Computed values

rock-salt AgCl (space group Fm-3m) was studied in DD-r2SCANH with spin-orbit coupling, where its DD-r²SCANH direct–fundamental gap difference Eg,dir − Eg equals 2.28 eV.
O7 P2 Si1 (space group P63/m) was studied in DD-r2SCANH, where its DD-r²SCANH direct–fundamental gap difference Eg,dir − Eg equals 0.00 eV.
Within DD-r2SCANH with spin-orbit coupling, LuBiWO6 (space group Cc) is found to have a DD-r²SCANH direct–fundamental gap difference Eg,dir − Eg of 0.10 eV.
Within DD-r2SCANH with spin-orbit coupling, Rb2Sr(O2)2He (space group I-42d) is found to have a DD-r²SCANH direct–fundamental gap difference Eg,dir − Eg of 0.11 eV.
danburite (CaSi2B2O8) was studied in DD-r2SCANH, where its DD-r²SCANH direct–fundamental gap difference Eg,dir − Eg equals 0.00 eV.
F6 Rb1 Ta1 (space group Fm-3m) was studied in DD-r2SCANH with spin-orbit coupling, where its DD-r²SCANH direct–fundamental gap difference Eg,dir − Eg equals 0.00 eV.
K2 Ni1 S2 (space group Immm) was studied in DD-r2SCANH, where its DD-r²SCANH direct–fundamental gap difference Eg,dir − Eg equals 0.45 eV.
Within DD-r2SCANH, Al1 F4 Li1 (space group P21/c) is found to have a DD-r²SCANH direct–fundamental gap difference Eg,dir − Eg of 0.00 eV.
Na2BiO3 (space group C2) was studied in DD-r2SCANH with spin-orbit coupling, where its DD-r²SCANH direct–fundamental gap difference Eg,dir − Eg equals 0.27 eV.
Ag2 S1 Se2 Te1 (space group Cc) was studied in DD-r2SCANH with spin-orbit coupling, where its DD-r²SCANH direct–fundamental gap difference Eg,dir − Eg equals 0.07 eV.
Within DD-r2SCANH with spin-orbit coupling, matlockite-type BaClF (space group P4/nmm) is found to have a DD-r²SCANH direct–fundamental gap difference Eg,dir − Eg of 0.00 eV.
F6 Mg1 Sn1 (space group R-3) was studied in DD-r2SCANH with spin-orbit coupling, where its DD-r²SCANH direct–fundamental gap difference Eg,dir − Eg equals 0.03 eV.
Hf1 S1 Se1 (space group P21/m) was studied in DD-r2SCANH with spin-orbit coupling, where its DD-r²SCANH direct–fundamental gap difference Eg,dir − Eg equals 0.19 eV.
K2 O9 Pb2 Si2 (space group Cmcm) was studied in DD-r2SCANH with spin-orbit coupling, where its DD-r²SCANH direct–fundamental gap difference Eg,dir − Eg equals 0.00 eV.
Na2 O4 Ti1 Zn1 (space group C2221) was studied in DD-r2SCANH with spin-orbit coupling, where its DD-r²SCANH direct–fundamental gap difference Eg,dir − Eg equals 0.15 eV.
Within DD-r2SCANH with spin-orbit coupling, Cu1 Na1 Se1 (space group P4/nmm) is found to have a DD-r²SCANH direct–fundamental gap difference Eg,dir − Eg of 0.00 eV.
Within DD-r2SCANH with spin-orbit coupling, Br6 Ca5 Sn1 (space group C2/m) is found to have a DD-r²SCANH direct–fundamental gap difference Eg,dir − Eg of 0.00 eV.
CsAgTe (space group Pnma) was studied in DD-r2SCANH with spin-orbit coupling, where its DD-r²SCANH direct–fundamental gap difference Eg,dir − Eg equals 0.00 eV.
CaGa2O4 (space group P21/c) was studied in DD-r2SCANH with spin-orbit coupling, where its DD-r²SCANH direct–fundamental gap difference Eg,dir − Eg equals 0.00 eV.
Within DD-r2SCANH with spin-orbit coupling, pyrargyrite (Ag3SbS3) is found to have a DD-r²SCANH direct–fundamental gap difference Eg,dir − Eg of 0.54 eV.
Within DD-r2SCANH with spin-orbit coupling, CsPaS3 (space group Pm-3m) is found to have a DD-r²SCANH direct–fundamental gap difference Eg,dir − Eg of 0.00 eV.
Cu3 Li3 O8 V2 (space group Pm) was studied in DD-r2SCANH with spin-orbit coupling, where its DD-r²SCANH direct–fundamental gap difference Eg,dir − Eg equals 0.06 eV.